DFT results

| crystal | space group | case | functional | remark | result |
|---|---|---|---|---|---|
| Be1 Cd3 Te4 | P-43m | electrons | r2SCAN+SOC | - | maximum power factor per unit relaxation time (PF/τ) at 300 K 1.4 ×10¹⁰ W/(m K² s); maximum power factor per unit relaxation time (PF/τ) at 600 K 6.1 ×10¹⁰ W/(m K² s); maximum power factor per unit relaxation time (PF/τ) at 900 K 18 ×10¹⁰ W/(m K² s) |
| LiTbO2 | Pnma | electrons | r2SCAN+SOC | - | maximum power factor per unit relaxation time (PF/τ) at 300 K 9.2 ×10¹⁰ W/(m K² s); maximum power factor per unit relaxation time (PF/τ) at 600 K 24 ×10¹⁰ W/(m K² s); maximum power factor per unit relaxation time (PF/τ) at 900 K 43 ×10¹⁰ W/(m K² s) |
| Sc2TeO6 | P321 | electrons | r2SCAN+SOC | - | maximum power factor per unit relaxation time (PF/τ) at 300 K 4.1 ×10¹⁰ W/(m K² s); maximum power factor per unit relaxation time (PF/τ) at 600 K 11 ×10¹⁰ W/(m K² s); maximum power factor per unit relaxation time (PF/τ) at 900 K 20 ×10¹⁰ W/(m K² s) |
| AgPSe | Pnma | electrons | r2SCAN+SOC | The undoped crystal's own electrons and holes change the coefficient by 10 μV/K or more up to 10²⁰ per cm³ at 300 K, up to 10²¹ at 600 K and up to 10²¹ at 900 K, and the second set's often at heavier doping and lower temperature too. Those values hang on the overlap, and on giving electrons and holes the same relaxation time. r2SCAN can close a real gap. HSE06 gives these bands a gap of 0.02 eV | maximum power factor per unit relaxation time (PF/τ) at 300 K 10 ×10¹⁰ W/(m K² s); maximum power factor per unit relaxation time (PF/τ) at 600 K 20 ×10¹⁰ W/(m K² s); maximum power factor per unit relaxation time (PF/τ) at 900 K 26 ×10¹⁰ W/(m K² s) |
| Sr3Ag2Sc2O5S2 | I4/mmm | holes | r2SCAN+SOC | - | maximum power factor per unit relaxation time (PF/τ) at 300 K 10 ×10¹⁰ W/(m K² s); maximum power factor per unit relaxation time (PF/τ) at 600 K 17 ×10¹⁰ W/(m K² s); maximum power factor per unit relaxation time (PF/τ) at 900 K 21 ×10¹⁰ W/(m K² s) |
| antiperovskite Ho3AlC | - | electrons | hybrid DFT (HSE06) | - | maximum power factor per unit relaxation time (PF/τ) at 300 K 3.9 ×10¹⁰ W/(m K² s); maximum power factor per unit relaxation time (PF/τ) at 600 K 12 ×10¹⁰ W/(m K² s); maximum power factor per unit relaxation time (PF/τ) at 900 K 22 ×10¹⁰ W/(m K² s) |
| Ba2HfTe2S2 | I4/mmm | electrons | r2SCAN+SOC | The undoped crystal's own electrons and holes change the coefficient by 10 μV/K or more up to 10¹⁹ per cm³ at 600 K and up to 10¹⁹ at 900 K, and the second set's often at heavier doping and lower temperature too. Those values hang on the gap, and on giving electrons and holes the same relaxation time. r2SCAN usually makes a gap too narrow. HSE06 gives these bands a gap of 0.56 eV | maximum power factor per unit relaxation time (PF/τ) at 300 K 6.6 ×10¹⁰ W/(m K² s); maximum power factor per unit relaxation time (PF/τ) at 600 K 13 ×10¹⁰ W/(m K² s); maximum power factor per unit relaxation time (PF/τ) at 900 K 17 ×10¹⁰ W/(m K² s) |
| Ag1 Hg2 In1 S4 | I-42m | holes | HSE06+SOC | - | largest ratio of power factor to scattering time at 300 K with a thermopower of at least 100 μV/K in magnitude 13 ×10¹⁰ W/(m K² s) |